Computed values

DFT-PBE run on Mg2 S3 Se1 Zn2 in P3m1 finished: volume per atom = 22 Å3/atom